Simulation summary

When CdGaAlTe4 in I-4 is calculated with r2SCAN+rVV10, the density-of-states mass of conduction electrons is 0.34 m_e, the 300 K effective density of conduction-band states N_C is 4.9e+18 cm^-3, the E_CB2 − E_CB1 is 0.89 eV, the m_h* is 0.61 m_e, the density-of-states mass m_d* for holes is 1.3 m_e and the effective density of states at the valence band edge at room temperature is 3.6e+19 cm^-3.
When Y2VO4(AsO4) in I-4m2, #119 is calculated with r2SCAN meta-GGA, the density-of-states mass of conduction electrons is 2.3 m_e, the 300 K effective density of conduction-band states N_C is 8.8e+19 cm^-3, the E_CB2 − E_CB1 is 0.22 eV, the m_h* is 3.9 m_e, the density-of-states mass m_d* for holes is 5.7 m_e and the effective density of states at the valence band edge at room temperature is 3.4e+20 cm^-3.
We ran r2SCAN meta-GGA on Sr10CuRu4O20 in I4/m, #87 and found that its density-of-states mass of conduction electrons is 5.3 m_e, its 300 K effective density of conduction-band states N_C is 3e+20 cm^-3, its energy separation to the next conduction band of the same spin is 0.09 eV, its E_CBM(opposite spin) − E_CBM is 0.03 eV, its m_h* is 8.3 m_e and its density-of-states mass m_d* for holes is 9.5 m_e.
We ran r2SCAN+rVV10 on C8H14CdCl2N6O2 in P-1, #2 and found that its density-of-states mass of conduction electrons is 4.4 m_e, its 300 K effective density of conduction-band states N_C is 2.3e+20 cm^-3, its E_CB2 − E_CB1 is 0.15 eV, its m_h* is 16 m_e, its density-of-states mass m_d* for holes is 11 m_e and its effective density of states at the valence band edge at room temperature is 8.8e+20 cm^-3.
We ran r2SCAN meta-GGA on La2HgO2S2 in P42/nmc, #137 and found that its density-of-states mass of conduction electrons is 0.40 m_e, its 300 K effective density of conduction-band states N_C is 6.3e+18 cm^-3, its E_CB2 − E_CB1 is 0.17 eV, its m_h* is 0.99 m_e, its density-of-states mass m_d* for holes is 1.7 m_e and its effective density of states at the valence band edge at room temperature is 5.8e+19 cm^-3.
When BiAlRuO6 in P42nm is calculated with r2SCAN meta-GGA, the density-of-states mass of conduction electrons is 0.45 m_e, the 300 K effective density of conduction-band states N_C is 7.7e+18 cm^-3, the energy separation to the next conduction band of the same spin is 0.04 eV, the m_h* is 1.5 m_e, the density-of-states mass m_d* for holes is 5.8 m_e and the effective density of states at the valence band edge at room temperature is 3.5e+20 cm^-3.
When NaCrU2O8 in Cmmm is calculated with r2SCAN+U, the density-of-states mass of conduction electrons is 13 m_e, the 300 K effective density of conduction-band states N_C is 1.1e+21 cm^-3, the energy separation to the next conduction band of the same spin is 0.00 eV, the E_CBM(opposite spin) − E_CBM is 0.03 eV, the m_h* is 3.0 m_e and the density-of-states mass m_d* for holes is 1.9 m_e.
We ran r2SCAN+U on YNiNpO6 in P-31c, #163 and found that its density-of-states mass of conduction electrons is 43 m_e, its 300 K effective density of conduction-band states N_C is 7.2e+21 cm^-3, its energy separation to the next conduction band of the same spin is 0.02 eV, its m_h* is 14 m_e, its density-of-states mass m_d* for holes is 18 m_e and its effective density of states at the valence band edge at room temperature is 1.9e+21 cm^-3.
We ran r2SCAN+U on CoFeAlO4 in P41, #76 and found that its density-of-states mass of conduction electrons is 13 m_e, its 300 K effective density of conduction-band states N_C is 1.2e+21 cm^-3, its energy separation to the next conduction band of the same spin is 0.00 eV, its E_CBM(opposite spin) − E_CBM is 1.94 eV, its m_h* is 6.2 m_e and its density-of-states mass m_d* for holes is 6.1 m_e.
When Rb2MnS3 in Cmce, #64 is calculated with r2SCAN+rVV10, the density-of-states mass of conduction electrons is 0.48 m_e, the 300 K effective density of conduction-band states N_C is 8.5e+18 cm^-3, the energy separation to the next conduction band of the same spin is 0.09 eV, the E_CBM(opposite spin) − E_CBM is 1.08 eV, the m_h* is 2.4 m_e and the density-of-states mass m_d* for holes is 2.5 m_e.
When Na4LiCoF8 in Cmmm, #65 is calculated with r2SCAN+U, the density-of-states mass of conduction electrons is 25 m_e, the 300 K effective density of conduction-band states N_C is 3.1e+21 cm^-3, the energy separation to the next conduction band of the same spin is 0.12 eV, the density-of-states mass m_d* for holes is 20 m_e, the effective density of states at the valence band edge at room temperature is 2.3e+21 cm^-3 and the splitting between the top valence band and the next same-spin band is 0.02 eV.
When Li3MnH7 in Cm, #8 is calculated with r2SCAN meta-GGA, the density-of-states mass of conduction electrons is 2.8 m_e, the 300 K effective density of conduction-band states N_C is 1.2e+20 cm^-3, the energy separation to the next conduction band of the same spin is 1.21 eV, the m_h* is 40 m_e, the density-of-states mass m_d* for holes is 19 m_e and the effective density of states at the valence band edge at room temperature is 2.1e+21 cm^-3.
When KNa3Cu2P2 in Pm is calculated with r2SCAN meta-GGA, the density-of-states mass of conduction electrons is 0.39 m_e, the 300 K effective density of conduction-band states N_C is 6.1e+18 cm^-3, the E_CB2 − E_CB1 is 0.59 eV, the m_h* is 1.1 m_e, the density-of-states mass m_d* for holes is 1.9 m_e and the effective density of states at the valence band edge at room temperature is 6.8e+19 cm^-3.
We ran r2SCAN+rVV10 on TaHTe2 in R3m and found that its density-of-states mass of conduction electrons is 1.6 m_e, its 300 K effective density of conduction-band states N_C is 4.9e+19 cm^-3, its E_CB2 − E_CB1 is 0.93 eV, its m_h* is 1.5 m_e, its density-of-states mass m_d* for holes is 6.0 m_e and its effective density of states at the valence band edge at room temperature is 3.7e+20 cm^-3.
We ran r2SCAN+rVV10 on Pr2Br5 in P21/m, #11 and found that its density-of-states mass of conduction electrons is 2.4 m_e, its 300 K effective density of conduction-band states N_C is 9.4e+19 cm^-3, its energy separation to the next conduction band of the same spin is 0.01 eV, its m_h* is 11 m_e, its density-of-states mass m_d* for holes is 9.1 m_e and its effective density of states at the valence band edge at room temperature is 6.9e+20 cm^-3.
When Cs2ThPu3O12 in C2/m, #12 is calculated with r2SCAN meta-GGA, the density-of-states mass of conduction electrons is 3.1 m_e, the 300 K effective density of conduction-band states N_C is 1.4e+20 cm^-3, the energy separation to the next conduction band of the same spin is 0.12 eV, the E_CBM(opposite spin) − E_CBM is 0.58 eV, the m_h* is 18 m_e and the density-of-states mass m_d* for holes is 9.3 m_e.
When Na3Sr3TcO8 in R-3m is calculated with r2SCAN meta-GGA, the density-of-states mass of conduction electrons is 11 m_e, the 300 K effective density of conduction-band states N_C is 8.8e+20 cm^-3, the E_CB2 − E_CB1 is 0.00 eV, the m_h* is 3.2 m_e, the density-of-states mass m_d* for holes is 5.6 m_e and the effective density of states at the valence band edge at room temperature is 3.3e+20 cm^-3.
We ran r2SCAN meta-GGA on Gd2W3O12 in Pbcn, #60 and found that its density-of-states mass of conduction electrons is 4.5 m_e, its 300 K effective density of conduction-band states N_C is 2.4e+20 cm^-3, its energy separation to the next conduction band of the same spin is 0.00 eV, its m_h* is 29 m_e, its density-of-states mass m_d* for holes is 16 m_e and its effective density of states at the valence band edge at room temperature is 1.6e+21 cm^-3.
We ran r2SCAN meta-GGA on BaAgIrF6 in P312, #149 and found that its density-of-states mass of conduction electrons is 0.61 m_e, its 300 K effective density of conduction-band states N_C is 1.2e+19 cm^-3, its E_CB2 − E_CB1 is 0.70 eV, its m_h* is 32 m_e, its density-of-states mass m_d* for holes is 27 m_e and its effective density of states at the valence band edge at room temperature is 3.6e+21 cm^-3.
We ran r2SCAN+U on Co2V2O7 in C2/m, #12 and found that its density-of-states mass of conduction electrons is 7.6 m_e, its 300 K effective density of conduction-band states N_C is 5.3e+20 cm^-3, its energy separation to the next conduction band of the same spin is 0.02 eV, its m_h* is 4.6 m_e, its density-of-states mass m_d* for holes is 6.3 m_e and its effective density of states at the valence band edge at room temperature is 4e+20 cm^-3.
We ran r2SCAN meta-GGA on CrBON in Pmc21, #26 and found that its density-of-states mass of conduction electrons is 5.9 m_e, its 300 K effective density of conduction-band states N_C is 3.6e+20 cm^-3, its energy separation to the next conduction band of the same spin is 0.00 eV, its m_h* is 2.9 m_e, its density-of-states mass m_d* for holes is 12 m_e and its effective density of states at the valence band edge at room temperature is 1.1e+21 cm^-3.
We ran r2SCAN meta-GGA on Mg2ScPaS6 in R3, #146 and found that its density-of-states mass of conduction electrons is 30 m_e, its 300 K effective density of conduction-band states N_C is 4.2e+21 cm^-3, its E_CB2 − E_CB1 is 0.10 eV, its m_h* is 2.4 m_e, its density-of-states mass m_d* for holes is 7.0 m_e and its effective density of states at the valence band edge at room temperature is 4.6e+20 cm^-3.
When Cs2TlVI6 in C2/m, #12 is calculated with r2SCAN+U+rVV10, the density-of-states mass of conduction electrons is 4.3 m_e, the 300 K effective density of conduction-band states N_C is 2.2e+20 cm^-3, the energy separation to the next conduction band of the same spin is 0.93 eV, the m_h* is 4.6 m_e, the density-of-states mass m_d* for holes is 9.7 m_e and the effective density of states at the valence band edge at room temperature is 7.6e+20 cm^-3.
We ran r2SCAN+rVV10 on C14H20CoSi2 in P21, #4 and found that its density-of-states mass of conduction electrons is 3.8 m_e, its 300 K effective density of conduction-band states N_C is 1.8e+20 cm^-3, its energy separation to the next conduction band of the same spin is 0.00 eV, its E_CBM(opposite spin) − E_CBM is 0.54 eV, its density-of-states mass m_d* for holes is 15 m_e and its effective density of states at the valence band edge at room temperature is 1.5e+21 cm^-3.
When RbTlAl2Cl8 in R-3, #148 is calculated with r2SCAN+rVV10, the density-of-states mass of conduction electrons is 0.71 m_e, the 300 K effective density of conduction-band states N_C is 1.5e+19 cm^-3, the E_CB2 − E_CB1 is 0.72 eV, the m_h* is 5.0 m_e, the density-of-states mass m_d* for holes is 10 m_e and the effective density of states at the valence band edge at room temperature is 8.4e+20 cm^-3.
We ran r2SCAN+rVV10 on KBrCl in C2/m, #12 and found that its density-of-states mass of conduction electrons is 3.7 m_e, its 300 K effective density of conduction-band states N_C is 1.8e+20 cm^-3, its E_CB2 − E_CB1 is 2.65 eV, its m_h* is 3.4 m_e, its density-of-states mass m_d* for holes is 8.1 m_e and its effective density of states at the valence band edge at room temperature is 5.8e+20 cm^-3.
When C8H11Cl2CuN2 in P-1, #2 is calculated with r2SCAN+rVV10, the density-of-states mass of conduction electrons is 6.2 m_e, the 300 K effective density of conduction-band states N_C is 3.9e+20 cm^-3, the E_CB2 − E_CB1 is 0.21 eV, the m_h* is 33 m_e, the density-of-states mass m_d* for holes is 17 m_e and the effective density of states at the valence band edge at room temperature is 1.8e+21 cm^-3.
When CaMg3GeN4 in Cm, #8 is calculated with r2SCAN meta-GGA, the density-of-states mass of conduction electrons is 0.27 m_e, the 300 K effective density of conduction-band states N_C is 3.5e+18 cm^-3, the E_CB2 − E_CB1 is 2.38 eV, the m_h* is 1.2 m_e, the density-of-states mass m_d* for holes is 3.5 m_e and the effective density of states at the valence band edge at room temperature is 1.7e+20 cm^-3.
When Rb4SrNp3O12 in Im-3m is calculated with r2SCAN meta-GGA, the density-of-states mass of conduction electrons is 6.0 m_e, the 300 K effective density of conduction-band states N_C is 3.7e+20 cm^-3, the energy separation to the next conduction band of the same spin is 0.00 eV, the density-of-states mass m_d* for holes is 47 m_e, the effective density of states at the valence band edge at room temperature is 8.2e+21 cm^-3 and the splitting between the top valence band and the next same-spin band is 0.00 eV.
We ran r2SCAN+rVV10 on Cs2TlPaS4 in P2/m and found that its density-of-states mass of conduction electrons is 9.4 m_e, its 300 K effective density of conduction-band states N_C is 7.3e+20 cm^-3, its E_CB2 − E_CB1 is 0.02 eV, its m_h* is 0.81 m_e, its density-of-states mass m_d* for holes is 1.0 m_e and its effective density of states at the valence band edge at room temperature is 2.5e+19 cm^-3.
When PbVF6 in P-1, #2 is calculated with r2SCAN+U, the density-of-states mass of conduction electrons is 5.8 m_e, the 300 K effective density of conduction-band states N_C is 3.5e+20 cm^-3, the energy separation to the next conduction band of the same spin is 0.01 eV, the E_CBM(opposite spin) − E_CBM is 0.72 eV, the m_h* is 3.2 m_e and the density-of-states mass m_d* for holes is 3.0 m_e.
When KV4O8 in C2/m is calculated with r2SCAN+U, the density-of-states mass of conduction electrons is 2.1 m_e, the 300 K effective density of conduction-band states N_C is 7.5e+19 cm^-3, the energy separation to the next conduction band of the same spin is 0.14 eV, the E_CBM(opposite spin) − E_CBM is 0.94 eV, the m_h* is 5.8 m_e and the density-of-states mass m_d* for holes is 4.7 m_e.